Simulation summary

At the DFT-PBEsol level, Hf2ZrVTiN5 [Imm2] shows a mean distance from V to its 6 nearest neighbours of 2.157 Å. At the DFT-PBE level, HfTiV2O8 [P2] shows a mean distance from V to its 6 nearest neighbours of 1.942 Å. At the DFT-PBE level, TaVNb2O10 [P1] shows a mean distance from V to its 6 nearest neighbours of 1.939 Å. According to DFT-r2SCAN, Ta2NbVN4 [Amm2] has a mean distance from V to its 6 nearest neighbours of 2.168 Å. At the DFT-PBEsol level, NbHfV2O8 [C222] shows a mean distance from V to its 6 nearest neighbours of 1.969 Å. At the DFT-r2SCAN level, V2Mo8Ge3Si3 [C2] shows a mean distance from V to its 6 nearest neighbours of 2.497 Å.